Computed values

amorphous Ga-Zn mixed oxide with a molar Ga-to-Zn ratio of 1:2, O atom (bonded to 2 Ga and 2 Zn; 3.10 Å from the defect) at interstitial H (charge -1; as a hydroxyl; nearest metals Zn at 2.5 Å, Zn at 2.6 Å, Ga at 2.7 Å, Zn at 2.7 Å and Ga at 2.7 Å) by r²SCAN (remark: not checked against measurements; a learned potential made the glass; metals trap two of the electrons, and in HSE06 such forms are almost never as stable as charge +1; includes a lasting rearrangement of the glass; without the cell's charged background, about 0.2 eV higher per unit of positive charge; with the core hole its sign may differ) => initial-state O 1s core-level binding energy shift relative to the O average in the defect-free film 0.42 eV, initial-state contribution to the O 1s binding energy shift, referenced to the same atom with no defect present -0.09 eV
amorphous In-Zn mixed oxide with a molar In-to-Zn ratio of 5:1, O atom (bonded to 2 In and 1 Zn; 3.68 Å from the defect) at an O vacancy (charge 0; the missing O was bonded to 4 In; nearest metals In at 1.9 Å, In at 2.3 Å, In at 2.5 Å, In at 2.7 Å and Zn at 3.1 Å) by r²SCAN (remark: not checked against measurements; a learned potential made the glass; it may ionize in a larger cell; with the core hole its sign may differ) => initial-state O 1s core-level binding energy shift relative to the O average in the defect-free film 0.10 eV, initial-state contribution to the O 1s binding energy shift, referenced to the same atom with no defect present -0.29 eV
amorphous Ga2O3, O atom (bonded to 3 Ga; 2.71 Å from the defect) (the lower in shift of 2 such) at interstitial H (charge -1; as H on metal; nearest metals Ga at 1.6 Å, Ga at 2.3 Å, Ga at 3.0 Å, Ga at 3.1 Å and Ga at 3.2 Å) by r²SCAN (remark: not checked against measurements; a learned potential made the glass; usually not the lowest form at this charge; without the cell's charged background, about 0.2 eV higher per unit of positive charge; with the core hole its sign may differ) => initial-state O 1s core-level binding energy shift relative to the O average in the defect-free film -0.09 eV, initial-state contribution to the O 1s binding energy shift, referenced to the same atom with no defect present 0.08 eV
amorphous In-Ga-Zn oxide (In:Ga:Zn = 1:3:6), O atom (bonded to 4 Zn; 3.88 Å from the defect) at an O vacancy holding one H (charge -1; as H on metal; the missing O was bonded to 1 Ga and 2 Zn; nearest metals Ga at 1.8 Å, Zn at 1.9 Å, Zn at 2.5 Å, Ga at 2.9 Å and Zn at 3.4 Å) by r²SCAN (remark: not checked against measurements; a learned potential made the glass; it may ionize in a larger cell; metals trap two of the electrons, and in HSE06 such forms are almost never as stable as charge +1; without the cell's charged background, about 0.2 eV higher per unit of positive charge; with the core hole its sign may differ) => initial-state O 1s core-level binding energy shift relative to the O average in the defect-free film -0.43 eV, initial-state contribution to the O 1s binding energy shift, referenced to the same atom with no defect present -0.13 eV